First-principles data

| Compound | Space group | Functional | Result |
|---|---|---|---|
| CrV(PO₄)₂F₂ | No. 2 | r2SCAN+U | average QTAIM atomic volume of Cr 7.6 Å^3; average QTAIM atomic volume of V 6.1 Å^3; average QTAIM atomic volume of P 2.8 Å^3; average QTAIM atomic volume of O 14.8 Å^3; average QTAIM atomic volume of F 12.9 Å^3 |
| K₃Ce₂PaTe₆ | No. 12 | r2SCAN+rVV10 | average QTAIM atomic volume of K 22.4 Å^3; average QTAIM atomic volume of Ce 23.4 Å^3; average QTAIM atomic volume of Pa 24.7 Å^3; average QTAIM atomic volume of Te 51.6 Å^3 |
| Sn7Te10 | R-3m | r2SCAN+rVV10 | average QTAIM atomic volume of Sn 23.6 Å^3; average QTAIM atomic volume of Te 37.4 Å^3 |
| MgFe₆Ge₆ | No. 191 | DFT-r2SCAN | average QTAIM atomic volume of Mg 5.8 Å^3; average QTAIM atomic volume of Fe 11.7 Å^3; average QTAIM atomic volume of Ge 17.3 Å^3 |